Computed values

crystal & case & method & remark & transition level above valence band of GaAs (+2/0) [eV] \\
\hline
an O vacancy near the interface of HfO2 on Ga-terminated GaAs(001) & 0.4 Å into the amorphous HfO2 from interface 2, the lower cation-terminated (001) face of GaAs against HfO2, at a site bonded to 2 Ga + 1 Hf & HISS & one site in one model; a lower structure may be missing; the same calculation in HSE06 missed its lab check & 0.28 \\
•As≡Ga2Al dangling bond with an added H, near the Al$_2$O$_3$/GaAs(001) interface with As termination & 1.0 Å into the GaAs from interface 2, the lower As-terminated (001) face of GaAs against Al2O3 & HISS & one site in one model; a lower structure may be missing; the same calculation in HSE06 missed its lab check & 0.32 \\